Calculated properties

At the DFT (r2SCAN) level, Sm3Pd8Sb4 (Fm-3m) shows a Fermi velocity of 2.32 10⁵ m/s.